| crystal | case | method | remark | result |
|---|---|---|---|---|
| neutral Rb atom interacting with a neutral Sb atom in vacuum | spin-polarized (unrestricted), lowest state found | scalar-relativistic MP2 | unlike r2SCAN's | net number of unpaired electrons at 2.4 Å 0.00 |
| neutral Be atom interacting with a neutral Ti atom in vacuum | spin-polarized (unrestricted), lowest state found | scalar-relativistic CCSD(T) | unlike r2SCAN's | net number of unpaired electrons at 0.2 Å 0.00; net number of unpaired electrons at 0.25 Å 0.00; net number of unpaired electrons at 1.5 Å 0.00; net number of unpaired electrons at 1.6 Å 0.00 |
| neutral Sr atom interacting with a neutral Xe atom in vacuum | spin-polarized (unrestricted), lowest state found | scalar-relativistic r2SCAN | - | net number of unpaired electrons at 1.6 Å 0.00; net number of unpaired electrons at 1.8 Å 0.00; net number of unpaired electrons at 2 Å 0.00; net number of unpaired electrons at 2.2 Å 0.00; net number of unpaired electrons at 2.4 Å 0.00; net number of unpaired electrons at 2.6 Å 0.00 |
| neutral C atom interacting with a neutral Ar atom in vacuum | spin-polarized (unrestricted), lowest state found | scalar-relativistic r2SCAN | - | net number of unpaired electrons at 1.4 Å 2; net number of unpaired electrons at 1.5 Å 2; net number of unpaired electrons at 1.6 Å 2; net number of unpaired electrons at 1.8 Å 2; net number of unpaired electrons at 2 Å 2; net number of unpaired electrons at 2.2 Å 2 |
| an isolated pair of neutral Mn and Rh atoms | lowest electronic state found, spin-unrestricted | scalar-relativistic MP2 | unlike r2SCAN's | net number of unpaired electrons at 1 Å 4; net number of unpaired electrons at 1.4 Å 0.00; net number of unpaired electrons at 2 Å 6 |
| an isolated pair of neutral Na and Rb atoms | lowest electronic state found, spin-unrestricted | scalar-relativistic CCSD(T) | unlike r2SCAN's | net number of unpaired electrons at 0.3 Å 2; net number of unpaired electrons at 0.35 Å 2; net number of unpaired electrons at 0.4 Å 2; net number of unpaired electrons at 0.45 Å 2; net number of unpaired electrons at 0.5 Å 2; net number of unpaired electrons at 0.6 Å 2 |
| neutral Se atom interacting with a neutral Rh atom in vacuum | spin-polarized (unrestricted), lowest state found | scalar-relativistic Hartree-Fock | unlike r2SCAN's | net number of unpaired electrons at 1 Å 1; net number of unpaired electrons at 1.5 Å 3; net number of unpaired electrons at 1.6 Å 3 |
| an isolated pair of neutral Al and Tc atoms | lowest electronic state found, spin-unrestricted | scalar-relativistic PBE0 | unlike r2SCAN's | net number of unpaired electrons at 0.35 Å 0.00; net number of unpaired electrons at 1.5 Å 2; net number of unpaired electrons at 1.6 Å 2 |